Experiment gives SnWO4 (phase not stated) a formation enthalpy of -1163 kJ/mol (298 K). Calculations on tin(II) tungstate in C2/c with r²SCAN yield a ΔE<sub>f</sub> of -1.95 eV/atom.

Calculations on NaAlTe<sub>2</sub> in I-4m2 with r2SCAN+rVV10 yield a ΔE<sub>f</sub> of -0.73 eV/atom.

With HSE, we obtain for SmMnSbO in P4/nmm (remark: 4f levels left out) a computed minimum vertical gap between the valence and conduction bands of 1.45 eV.

Calculations on strontium metasilicate in Pm-3m with a calculation of effective masses (r2SCAN on HSE06's structure, without spin-orbit coupling) yield a ⟨m<sub>h</sub>*⟩ of 1.57 m0, a DOS effective mass of electrons m<sub>de</sub> of 0.34 m0, a minimum directional electron effective mass of 0.35 m0, an electron effective mass in the heaviest direction of 0.35 m0, an energy separation to the next conduction band at the CBM of 2.54 eV and a DOS effective mass m<sub>d</sub>* for holes of 4.25 m0.

Calculations on LaPdSb in F-43m with r²SCAN yield a ρ of 7.66 g/cc, a signed distance to the hull of all other phases (positive above) of 23 meV per atom and an atomisation energy per atom of 4.77 eV/atom.

Calculations on Pb<sub>2</sub>(CN<sub>2</sub>)S in C2/m with r2SCAN+rVV10 yield a ρ of 6.71 g/cc and an atomisation energy per atom of 4.60 eV/atom.

Calculations on NaLi<sub>2</sub>BrCl<sub>2</sub> in Cmc2<sub>1</sub> with r2SCAN, for one domain at 0 K yield a magnitude of the longitudinal piezoelectric coefficient d<sub>33</sub> along c of 38.8 pC/N.

Calculations on BaMg<sub>2</sub>F<sub>6</sub> in P4/mmm with r2SCAN+rVV10 yield a min. optical phonon freq. (Γ point) of 132 cm⁻¹ and a highest phonon frequency at Γ with the non-analytical term correction of 580 cm⁻¹.

With PBEsol, at 300 K with vibrations, we obtain for LaCo<sub>6</sub>Ni<sub>6</sub>B<sub>6</sub> in R-3m a PBEsol volume at room temperature including vibrational effects of 9.92 Å³/atom.

With r²SCAN, we obtain for NiAuSb<sub>2</sub> in P-3m1 a spectral width of the hyperbolic region of 0.00 eV, a C*<sub>ab</sub> of 4, a CIELAB L* of 84, a red–green coordinate a* of 1, a color coordinate b* of 4 and a smallest eigenvalue of the plasma frequency tensor of 5.03 eV.

Calculations on BaY<sub>2</sub>MgO<sub>5</sub> in Immm with evGW0 from r2SCAN yield a minimum vertical QP gap in eigenvalue-only self-consistent GW with fixed W (evGW0) of 5.34 eV.

Calculations on Na<sub>5</sub>MgSnSb in P-6m2 with r2SCAN+rVV10 yield a ΔE<sub>f</sub> of -0.41 eV/atom.

With GGA-PBE, we obtain for CaLaTl<sub>2</sub> in Fm-3m a ΔE<sub>f</sub> of -0.44 eV/atom.

With HSE, we obtain for H<sub>2</sub>B<sub>2</sub>P<sub>2</sub>O<sub>7</sub> in C2/c a computed electronic band gap of 8.25 eV.

With r2SCAN+rVV10, we obtain for Ca<sub>3</sub>Tl<sub>2</sub>Pb<sub>7</sub>H<sub>4</sub> in P4/mmm a ρ of 8.67 g/cc, a signed distance to the hull of all other phases (positive above) of 56 meV per atom, an atomisation energy per atom of 2.97 eV/atom and a density of states at the Fermi energy of 0.29 per eV per atom.

With anisotropic Eliashberg theory in r2SCAN, we obtain for Ca2AgSi3 in Fmmm a r2SCAN superconducting critical temperature from the anisotropic Eliashberg equations of 0.0 K.